| compound | space group | system | method | remark | result |
|---|---|---|---|---|---|
| reactant complex of the gas-phase ligand exchange TaBr5 + Al(N(CH3)2)3 → Ta(N(CH3)2)Br4 + Al(N(CH3)2)2Br | - | singlet | PBE0-D3(BJ)//ωB97X-D3(BJ) | not checked against measurements | enthalpy at 298 K relative to the separated reactants -47.0 kJ/mol |
| TS1 structure on the aqueous-phase pathway for Y–O scission of Y(OH)$_{2}$(H$_{2}$O)-OY(OH)$_{2}$(H$_{2}$O) (a molecular model of Y$_{2}$O$_{3}$) by the HF$_{2}$⁻ anion | - | 3 further explicit waters, etchant at 1 mol/L, a path on which the metal first binds the new group; at this point: Y-F forms | ωB97M-V/SMD//B3LYP-D4 | - | intrinsic atomic orbital charge on the central Y 1.39 e |
| monoclinic HfO2 | P21/c | C on O's site next to W on Hf's site, charge -2, spin 1, on the O site with 4 Hf at a mean 2.20 Å, about C1 symmetry, nucleus: Hf with 7 O at 2.03 to 2.27 Å, 3.92 Å from the atom with the most spin | PBEsol on HSE06 geometries | hardly checked against measurements for such a metal; the isotropic part lacks core polarization | isotropic ¹⁷⁷Hf hyperfine coupling a 7.84 MHz; axial ¹⁷⁷Hf hyperfine coupling b (A∥ = a + 2b) -0.26 MHz |
| ordered Hf$_{0.5}$Zr$_{0.5}$O$_{2}$ | #7 | Sc–Ti defect pair (Sc$_{\mathrm{Hf}}$–Ti$_{\mathrm{Hf}}$), polar orthorhombic phase, Hf and Zr in alternate (001) planes, charge 0, spin 1/2, about C1 symmetry, nucleus: O with 1 Sc at 2.16 Å, 1 Ti at 2.16 Å, 1 Zr at 2.28 Å and 2 O at 2.40 to 2.48 Å, with the most spin | r2SCAN on HSE06 geometries | a lower, rearranged state exists; in a test radical the isotropic part was over 25% off the all-electron value | isotropic ¹⁷O hyperfine coupling a -90.1 MHz; axial ¹⁷O hyperfine coupling b (A∥ = a + 2b) -108 MHz |
| Zr-doped Zn$_{2}$SnO$_{4}$ (P$_{4122}$), 6.25% Zr_Zn, 1.5×10²¹ cm⁻³ | - | periodic array of neutral dopants, site beside 6 O, at the undoped r2SCAN lattice, site symmetry 2, no spin-orbit coupling | LAK on r2SCAN geometries | the same calculation in HSE06 missed its lab check; another form is close in energy, and other methods may prefer it | optical effective mass along c (undoped host with as many electrons in rigid bands) 0.566 m_e; optical effective mass perpendicular to c (undoped host with as many electrons in rigid bands) 0.579 m_e |
| EtSH adsorbed on fluorinated anatase TiO2(001), with 4.7 terminal F per nm² | - | coverage 0.78 per nm², intact | r2SCAN+rVV10 | not checked against measurements; the real surface's reconstruction is left out | adsorption energy (negative if bound) -0.97 eV |
| amorphous form of Ga$_{2}$O$_{3}$ | - | O atom (bonded to 3 Ga; 2.70 Å from the defect) at an O vacancy holding one H (charge -1; as H on metal; the missing O was bonded to 3 Ga; nearest metals Ga at 1.7 Å, Ga at 1.9 Å, Ga at 2.1 Å, Ga at 3.1 Å and Ga at 3.3 Å) | HSE06 on r2SCAN geometries | such values missed their lab check; a learned potential made the glass; metals trap two of the electrons; includes a lasting rearrangement of the glass | quadrupole coupling C_Q of ¹⁷O 6.22 MHz |
| cubic Ni$_{3}$Si | #221 | Ge substituting for Ni (Ge$_{\mathrm{Ni}}$) | r²SCAN | not checked against measurements | solution energy (against bulk Ge and bulk Ni) 0.72 eV |
| IrAl | Pm-3m | free-standing 1.56 nm diameter [111] nanowire, 74 atoms per repeat, as Al37Ir37, 300 K, current along the wire | PBEsol on rescaled r2SCAN geometries | not checked against measurements | ratio to the bulk's conductivity (at the same constant relaxation time) 0.539 |
| amorphous InGaZnO4 with 6.9 OH per nm² | - | band of the O-H stretch of OH bonded to Ga (one mode per cell) at the reacting site after the step O-H* + SiMe3(NMe2) → O-SiMe3* + HNMe2, 1.2 nm² cell | GGA-PBEsol | one small patch, and a learned potential made the glass; the product may have lower forms | mean length of the stretching bonds 0.972 Å |
| conversion of adsorbed HCOOH to adsorbed CHOH plus adsorbed oxygen on Ru(0001) covered beforehand by 0.6 p-cymene per nm² | - | 1.59 nm² cell, cymene: p-cymene | optB88-vdW//rev-vdW-DF2 | the same calculation in rev-vdW-DF2 missed its lab check on clean surfaces' barriers | activation barrier from the adsorbed reactant 0.55 eV |
| amorphous SiO2 on amorphous InGaZnO4 (model 2) | - | Ga atom (bonded to 5 O at 1.79 to 2.16 Å; 2.7 Å from the defect's centre; 4.7 Å into the amorphous InGaZnO4 from the interface) at an O vacancy with added N (charge +5; 2.8 Å into the amorphous InGaZnO4 from the interface) in a stack | r2SCAN ΔSCF on HSE06 geometries | atoms' shifts narrowly missed their lab check; one small model of the interface; includes a wider rearrangement of the stack; an unsure alignment; atoms move off their sites; the defect has rebonded away from its first site | core-level Ga 2p binding-energy shift (relative to the mean line inside the amorphous InGaZnO4 without the defect) 0.97 eV |
| amorphous indium gallium zinc oxide with an atomic ratio of In:Ga:Zn = 2:3:1 | - | O atom (bonded to 1 In, 1 Ga and 1 Zn; to 1 In and 2 Ga without the defect; 1.98 Å from the defect) at an O vacancy (charge +2; the missing O was bonded to 1 In, 2 Ga and 1 Zn; nearest metals Zn at 2.2 Å, Ga at 2.3 Å, Ga at 2.3 Å, In at 2.5 Å and Ga at 3.3 Å) | r²SCAN | such values missed their lab check; a learned potential made the glass; includes a lasting rearrangement of the glass | quadrupole coupling C_Q of ¹⁷O 5.06 MHz; field-gradient asymmetry η 0.52 |
| zinc-blende Si$_{0.5}$Ge$_{0.5}$ | #216 | C–vacancy defect pair (C$_{\mathrm{Si}}$–Vac$_{\mathrm{Ge}}$), an ordered alloy, net spin 0 μB at charge 0 and 1 μB at charge -1 | DD-r2SCAN | the same atoms are lower as another defect; the spin is unsure; may be a broken-symmetry spin state; the carrier changes its orbital on the way; such barriers missed their lab check, and real ones can be far lower | Marcus capture barrier (hole capture at charge -1) 0.04 eV |
| C-doped AlAs (F-43m, 6.8×10²⁰ cm⁻³, 3.12% of Al sites substituted) | - | periodic array of neutral dopants, at the undoped r2SCAN lattice, no spin-orbit coupling | HSE06 on r2SCAN geometries | not checked against measurements | computed mean energy of the majority-spin impurity band in the gap (above the valence band edge) 1.26 eV; computed bottom of the majority-spin impurity band in the gap (above the valence band edge) 0.88 eV; computed top of the majority-spin impurity band in the gap (above the valence band edge) 1.37 eV; filling of the majority-spin impurity band in the gap 100 %; share on C of the majority-spin impurity band in the gap 23 %; share on C's neighbors of the majority-spin impurity band in the gap 40 % |
| short-circuited TiN(111)/Pca2_1-Hf$_{0.5}$Zr$_{0.5}$O$_{2}$(001)/TiN(111) heterostructure with each electrode terminated by its Ti plane | - | 8 cation planes thick, ordered alloy, rock-salt TiN strained to fit the film, abrupt single-domain model, polarization counted from cubic fluorite, with V in place of all the outermost cations and 1/2 O added for each outermost cation at its top interface, polarized toward the top interface, planes counted from the interface that the polarization points away from | r2SCAN+rVV10 | not checked against measurements | density of states at the Fermi level in cation plane 1 0.18 per eV per cation; density of states at the Fermi level in cation plane 2 0.0078 per eV per cation; density of states at the Fermi level in cation plane 3 0.00078 per eV per cation; density of states at the Fermi level in cation plane 4 8.2e-05 per eV per cation; density of states at the Fermi level in cation plane 5 0.00017 per eV per cation; density of states at the Fermi level in cation plane 6 0.0027 per eV per cation |